With PBE+U, we obtain for CaCr2SnO6 in C2 a cell volume per atom of 12 Å³ per atom.